Computed values

optB88-vdW//rev-vdW-DF2 predicts that the H2O* → OH* + H* step on ruthenium(10-15) carrying 2.4 preadsorbed N,N'-dimethylacetamidinate (Me-amd) ligands per nm² (1.69 nm² cell, Me-amd: N,N'-dimethylacetamidinate) (remark: the same calculation in rev-vdW-DF2 missed its lab check on clean surfaces' barriers; any barrier to entering the layer is left out) has an E_a,app (from the gas-phase reactant) of 0.04 eV.
optB88-vdW//rev-vdW-DF2 predicts that the loss of one I atom from adsorbed MoO2I2 to the Mo(321) surface, leaving MoO2I* and I*, at a silicon precoverage of 5.4 atoms per nm² (1.11 nm² cell) (remark: the same calculation in rev-vdW-DF2 missed its lab check on clean surfaces' barriers) has an E_a,app (from the gas-phase reactant) of -4.15 eV and a coverage-induced shift of the transition-state energy from its clean-surface value, both relative to the gas phase of 2.55 eV.
r2SCAN+rVV10//rev-vdW-DF2 gives the dissociation of adsorbed HCOOH into adsorbed HCOO and H on Ir(111) at an EtCp precoverage of 1.9 nm⁻² (1.61 nm² cell) (remark: the same calculation in rev-vdW-DF2 missed its lab check on clean surfaces' barriers; any barrier to entering the layer is left out) an E_a,app (from the gas-phase reactant) of -0.64 eV.
RPBE//rev-vdW-DF2 gives the reaction Rh(MeCp)(chd)* → Rh(cyclo[C(CH2)CHCHCHCH])(chd)* + H* on Rh(211) precovered with 11.2 H per nm² (1.78 nm² cell, chd: 1,3-cyclohexadiene) (remark: the saddle has no imaginary mode on a rigid slab) an E_a,app (from the gas-phase reactant) of 1.75 eV and a coverage-induced shift of the transition-state energy from its clean-surface value, both relative to the gas phase of 1.24 eV.